Formula & Symmetry & Theory & Remark & Result \\
\hline
CoNiGeSi & Pmm2 & PET-OMat-S (machine-learned potential) & doubtful: it relaxed to a cell whose proportions differ from the given one's by over 8% & shear modulus (Hill average) 42.88 GPa; Young's modulus (Hill average) 118.3 GPa; Poisson's ratio (Hill average) 0.380; longitudinal speed of sound in a polycrystal 5.473 km/s; transverse speed of sound in a polycrystal 2.409 km/s; elastic Debye temperature 351.1 K \\
In4PN3 & P-43m & r2SCAN meta-GGA & - & shear modulus (Hill average) 44.76 GPa; Young's modulus (Hill average) 118.6 GPa; energy of mixing from InP and InN in the F-43m structure 133.4 meV/atom; Poisson's ratio (Hill average) 0.325; Vickers hardness (empirical estimate) 6.758 GPa; longitudinal speed of sound in a polycrystal 5.284 km/s \\